Calculated properties

[r²SCAN] La3ScMg4 (space group P4/mmm): ρλ figure of merit along the worst transport axis = 55.8 ×10⁻¹⁶ Ω m², degree of transport spin polarisation = -20 %
[r2SCAN+rVV10 shifted to the HSE06 gap] Li2SrNpCl8 (space group P2/m): refractive index at 589 nm in a direction 42° from the a axis = 1.72, refractive index along the b axis at 589 nm = 1.75, refractive index at 589 nm at 39° to the c axis = 1.79
[HSE06] Ga(NH3)3F3 (space group P2_1/c): theoretical band-gap energy = 7.02 eV
[r2SCAN+rVV10] CaCoP (space group P4/nmm): imaginary dielectric function ε2 (interband only) at 3 eV = 5.9, imaginary dielectric function ε2 (interband only) at 5 eV = 6.3
[r²SCAN] Rb2Pb2Ge2O7 (space group P-3m1): bulk/shear modulus ratio = 1.69, compressional wave velocity = 3.60 km s⁻¹, S-wave velocity VS = 2.07 km s⁻¹, average elastic wave velocity vm = 2.30 km s⁻¹, Debye temperature (ΘD) = 258 K, κ_min = 0.61 W/(m K)
[HSE06] Tl3ErI6 (space group C2) (remark: 4f levels left out): theoretical band-gap energy = 3.24 eV
[r²SCAN] NaCd2InO4 (space group I-42m): ΔEf = -1.43 eV per atom
[r²SCAN] Hf2CoGe2 (space group C2/m): germanium 4p occupation number per atom = 3.0, band center ε_4p − EF of occupied Ge states = -3.70 eV
[r²SCAN] NbCoRuIr (space group Pmmm): bulk modulus B0 = 259 GPa
[r2SCAN+rVV10 shifted to the HSE06 gap] Sr5Te4Se (space group I4/mmm): zero-frequency electronic refractive index = 2.30, optical permittivity ε_opt = 5.31, refractive index n (λ = 589 nm) = 2.46, static electronic birefringence = 0.003, refractive-index anisotropy at 589 nm = 0.006, direct absorption edge (α = 1 μm⁻¹) = 3.10 eV
[r2SCAN+U] Li5Ni5Co2O12 (space group C2): E_hull = 42 meV/atom, mass density = 5.27 g/cm^3
[r2SCAN+rVV10] P2S3 (space group P2_1/c): conduction-band mass along the layers = 1.3 m_e, electron effective mass for density of states calculations = 3.0 m_e, effective conduction band density of states (300 K) = 1.3e+20 cm⁻³, gap to the next-higher conduction band = 0.00 eV, effective mass of a hole (m*h) = 1.8 m_e, in-plane hole effective mass = 1.6 m_e